crystal	theory	remark	log10 of the backward rate constant in s⁻¹ (300 °C, per site at unit coverages)
reaction RhF* + H* → Rh* + HF* on Si-terminated MnP-type RhSi(011) (axes b < a < c)	harmonic transition-state theory on RPBE//rev-vdW-DF2	the saddle is only one stage's, and another may be higher; the barrier may be far too high, as the path may not begin at the reactant's lowest pose; the path may not begin at the reactant's pose; DFT didn't follow the whole path	8.3